Simulation summary

compound & space group & system & method & remark & result \\
\hline
monoclinic Ga$_{2}$O$_{3}$ & - & ($\mathrm{H_{i}}$ + $\mathrm{Ti_{Ga}}$) complex, on the Ga site with 6 O neighbours at a mean 2.00 Å, net spin 0 μB at charge +2 and 1 μB at charge +1, in a metastable form at charge +1 & DD-r2SCAN & the pair isn't bound at some charges; the host also self-traps holes; such values missed their lab check & vertical emission energy for radiative capture of a hole by the defect in charge state +1 2.53 eV; optical ionization energy (vertical) for hole detrapping from charge +2 4.81 eV \\
antimony-doped rutile GeO$_{2}$ (P42/mnm), 2.08% Ge-site substitution, 7.5×10²⁰ cm⁻³ & - & periodic array of neutral dopants, at the undoped r2SCAN lattice & r²SCAN & the same calculation in HSE06 missed its lab check & relative shift in the optical (conductivity) effective mass caused by the spin–orbit interaction (undoped host, rigid-band model, matched electron concentration) 0.0 % \\
amorphous mixed oxide of indium, gallium and zinc in the atomic proportions 10:1:1 & - & In atom (bonded to 6 O; to 5 O without the defect; 2.75 Å from the defect) at interstitial H (charge +1; as a hydroxyl; nearest metals Ga at 2.4 Å, In at 2.6 Å, In at 2.8 Å, In at 2.9 Å and Zn at 3.2 Å) & r²SCAN & not checked against measurements; a learned potential made the glass; includes a lasting rearrangement of the glass; without the cell's charged background, about 0.2 eV higher per unit of positive charge; with the core hole its sign may differ & In 1s binding energy shift in the initial-state approximation, relative to the In mean in the pristine film 0.02 eV; initial-state indium 1s core-electron binding energy minus that of the same atom without the defect 0.32 eV \\
amorphous In-Ga-O with In:Ga = 1:2 & - & O atom (bonded to 1 In and 2 Ga; 3.34 Å from the defect) at an O vacancy (charge 0; the missing O was bonded to 3 Ga; nearest metals Ga at 1.5 Å, Ga at 1.6 Å, Ga at 2.6 Å, In at 3.1 Å and Ga at 3.4 Å) & HSE06 on r2SCAN geometries & such values missed their lab check; a learned potential made the glass & ¹⁷O quadrupolar coupling constant C_Q 5.65 MHz \\
(110) superlattice composed of the perovskites SrZrO$_{3}$ and BaZrO$_{3}$ & - & 1 and 1 cation planes in turn, stress-free & PBEsol & not checked against measurements & energy of formation from the perovskites, 0.5 SrZrO$_{3}$ + 0.5 BaZrO$_{3}$ 50.6 meV per formula unit \\
CH$_{3}$CH$_{2}$I* dissociation to CH$_{2}$CH$_{2}$I* + H* on C$_{6}$H$_{6}$/Mo(110) with 1.7 C$_{6}$H$_{6}$ species/nm² & - & 1.75 nm² cell & rev-vdW-DF2 & this method missed its lab check on clean surfaces' barriers; any barrier to entering the layer is left out; the saddle is mainly another motion than the bond's breaking; a reactant or product has no intact minimum; further bonds break past the saddle & E$_{a}$,app (from the gas-phase reactant) -1.30 eV \\
SiO$_{2}$ (amorphous, surface OH: 4.1 nm⁻²) & - & band of the symmetric Mo-Cl stretch of Cl bonded to Mo (one mode per cell) at the reacting site after the step O-H* + O-MoOCl3* → (O)2MoOCl2* + HCl (earlier: MoOCl4 binds at O-H and loses Cl as HCl), 1.5 nm² cell & PBEsol & such values missed their lab check in r2SCAN+rVV10; one small patch, and a learned potential made the glass; another conformer than in r2SCAN+rVV10; the product may have lower forms; less sure, as it couples to atoms that were held & harmonic frequency ω 396 cm⁻¹ \\
B3 (zinc blende) GaN with 2.08% of the anion sites substituted by P & - & stress-free, Ga48PN47 cell & LDA & not checked against measurements & lattice constant a 4.476 Å \\
wurtzite ZnO & P6$_{3}$mc & ($\mathrm{Mg_{Zn}}$ + $\mathrm{Al_{Zn}}$) complex, charge +1, Cs symmetry, local vibrational mode: the 7th highest of 9, in a phonon gap & r²SCAN & its lab check passed, but had no case like this & ²⁴Mg → ²⁶Mg isotope shift of the harmonic frequency (defect Mg atom substituted) -3.7 cm⁻¹ \\
step in which adsorbed AlH3F and adsorbed RuF4 react to give adsorbed RuHF4 and adsorbed AlH2F on Al/Ru-terminated RuAl(110) & - & - & RPBE//rev-vdW-DF2 & the path may rise further; only an estimate, as no saddle converged; further bonds break past the saddle & transition-state energy relative to the separately adsorbed reactants 0.17 eV \\
4H-SiC:Mn (P63mc, [Mn] = 3.0×10²¹ cm⁻³, 6.25% of Si sites) & - & periodic array of neutral dopants, site beside 4 C (quasi-cubic), at the undoped r2SCAN lattice, site symmetry 3m, no spin-orbit coupling & LAK on r2SCAN geometries & not checked against measurements; another form is close in energy, and other methods may prefer it & shift of the valence band maximum on doping, referenced to the host atomic cores -0.172 eV; spectral weight retained by the valence band edge 75 %; projection of the VBM state onto Mn 1.6 %; minority-spin VBM minus majority-spin VBM 0.011 eV \\
amorphous mixed oxide of indium, gallium and zinc in the atomic proportions 5:1:3 & - & O atom (bonded to 4 In; 3.51 Å from the defect) at an O vacancy holding one H (charge +1; as H on metal; the missing O was bonded to 4 In; nearest metals In at 2.0 Å, In at 2.0 Å, In at 2.3 Å, In at 3.6 Å and In at 3.6 Å) & HSE06 on r2SCAN geometries & such values missed their lab check; a learned potential made the glass & ¹⁷O quadrupolar coupling constant C_Q 4.35 MHz \\
Si(100)-(2×1):H with one H bonded to each Si of every dimer & - & band of the bend of CH bonded to two C and Ru (mixed with the C-C stretch of CH bonded to two C and Ru; the 2nd highest in wavenumber of 5 such; 2 modes per cell) at the reacting site after the step Si-H* + Ru(EtCp)(dmpd) → Si-Ru(EtCp)* + Hdmpd (dmpd = 2,4-dimethylpentadienyl), 1.2 nm² cell & rev-vdW-DF2 & not checked against measurements; the product may have lower forms & IR intensity per cell from the dynamic dipole normal to the surface 0.3 km/mol \\
Si–Si oxidation reaction between the HO$_{2}$⁻ anion and the Si(OH)$_{3}$–SiH(SiH$_{3}$)$_{2}$ molecular cluster model of silicon in water & - & 3 further explicit waters, etchant at 1 mol/L, multistep oxidation & r2SCAN-D4/SMD//B3LYP-D4 & this method missed its lab check & free energy of the pre-reaction complex with respect to the isolated reactants at 25 °C -24.6 kJ/mol; Gibbs free energy of the first transition state (Si-O bond formation) relative to the separated reactants at 25 °C 11.7 kJ/mol; Gibbs free energy of the intermediate (adduct) relative to the separated reactants at 25 °C -6.6 kJ/mol; Gibbs free energy of TS2 (Si–O formation, Si–Si and O–O cleavage, H transfer) relative to the separated reactants at 25 °C -18.1 kJ/mol; Gibbs free energy of the product complex relative to the separated reactants at 25 °C -533.3 kJ/mol \\
SiO$_{2}$/4H-SiC (polar faces) & - & Si atom (bonded to 4 C at 1.84 to 1.92 Å; bonded to the added C; 5.7 Å into the 4H-SiC from the interface at the Si face (0001) of 4H-SiC) at interstitial C (charge +2; 6.8 Å into the 4H-SiC from the interface at the Si face (0001) of 4H-SiC) in a stack & r2SCAN ΔSCF on HSE06 geometries & atoms' shifts narrowly missed their lab check; one small model of the interface; the frozen core made Si's shifts 12% too large in test molecules & Si 2p core-level shift relative to the mean binding energy inside defect-free 4H-SiC 1.28 eV \\
amorphous Ga-Zn-O with Ga:Zn = 2:1 & - & Zn atom (neighbours O at 1.92, 1.96, 1.98 and 2.11 Å; nearest metal Ga at 2.69 Å; 3.39 Å from the defect) at interstitial H (charge +1; as a hydroxyl; nearest metals Ga at 2.5 Å, Zn at 2.6 Å, Ga at 3.2 Å, Zn at 3.3 Å and Ga at 3.3 Å) & HSE06 on r2SCAN geometries & such values missed their lab check; a learned potential made the glass; includes a lasting rearrangement of the glass & ⁶⁷Zn NMR quadrupolar coupling parameter C_Q 19.0 MHz; electric field gradient asymmetry parameter 0.73 \\
tetragonal (P42/nmc) ZrO2 with Ga on 9.38% of the cation sites and V on 9.38% of the cation sites & - & stress-free, one quasi-random Zr26Ga3V3O64 cell & r2SCAN+rVV10 & the tetragonal cell is distorted, and is tetragonal only on average & effective coordination number (ECN) of Ga 4.0; average bond length of Ga 1.880 Å; effective coordination number (ECN) of Zr 6.3; average bond length of Zr 2.130 Å; effective coordination number (ECN) of V 4.5; average bond length of V 1.795 Å \\
hydroxylated α-Al2O3(0001), with 15.3 bridging OH per nm² & - & reaction O-ZnEt* + H2O → O-Zn(OH)* + C2H6 (co-reactant's ligand exchange; following O-H* + ZnEt2 → O-ZnEt* + C2H6; the grafted Zn is bonded to one O and two OH of the surface), 1.37 nm² cell & HSE06-D3(BJ)//r2SCAN+rVV10 & not checked against measurements; the reference surface relaxed to a lower form & E(pre-reaction complex) − E(surface) − E(gas-phase reactant) -0.63 eV; E$_{rxn}$ (non-interacting reactants to non-interacting products) -0.51 eV; E(adsorbed products before desorption) − E(separated reactants) -0.81 eV; E$_{des}$ of the gas-phase product 0.30 eV \\
the gas-phase dissociative ionization e⁻ + PMe2(tBu) → PMe(tBu)⁺ + CH3 + 2 e⁻ & - & - & r2SCAN-D4//ωB97X-D3(BJ) & not checked against measurements & thermodynamic threshold (T = 0 K) 10.15 eV \\
MoC & P-6m2 & Cd migration by the vacancy mechanism, on Mo's site, paired with a vacancy of Mo & PBEsol on r2SCAN geometries & not checked against measurements & vacancy–solute binding energy, positive for attraction 0.94 eV \\
the reaction cyclo[CH(SiCl)CHCHCHCH]* → (Cp)* + SiCl* on Si-terminated HfSi(210) (axes b < c < a) & - & - & r2SCAN+rVV10//rev-vdW-DF2 & the same calculation in rev-vdW-DF2 missed its lab check; the saddle has no imaginary mode on a rigid slab & transition-state energy relative to the adsorbed reactant 0.68 eV \\
surface reaction ZrF$_{4}$* + SiCl$_{3}$* → ZrF$_{3}$* + SiCl$_{3}$F* on the Si-terminated ZrSi$_{2}$(021) surface (axes c < a < b) & - & - & r2SCAN+rVV10//rev-vdW-DF2 & the same calculation in rev-vdW-DF2 missed its lab check; further bonds break past the saddle & transition-state energy relative to the separately adsorbed reactants 1.28 eV \\
protonolysis channel of the gas-phase TaCl$_{5}$ + CH$_{3}$C(O)OH reaction leading to Ta(CH$_{3}$C(O)O)Cl$_{4}$ + HCl & - & - & r2SCAN-D4//ωB97X-D3(BJ) & the same calculation in ωB97M-V missed its lab check on transition metals' reaction enthalpies & enthalpy of reaction at 298 K -39.1 kJ/mol \\
amorphous In-Zn-O with In:Zn = 1:3 & - & O vacancy holding one H (charge 0; as H on metal; the missing O was bonded to 4 Zn; nearest metals Zn at 1.9 Å, Zn at 2.1 Å, Zn at 2.1 Å, Zn at 2.7 Å and Zn at 3.3 Å) & HSE06 on r2SCAN geometries & not checked against measurements; a learned potential made the glass; the structure isn't a minimum in HSE06; it may ionize in a larger cell; this form is never the stable one in HSE06 & root-mean-square width of the entire electron spin resonance spectrum arising from indium, gallium and hydrogen hyperfine interactions 13.7 mT; rms width of the whole ESR spectrum from In, Ga and H hyperfine coupling with the dominant nucleus omitted 7.9 mT; participation ratio P of the spin distribution (~150-atom cell, whole cell = 1) 0.049 \\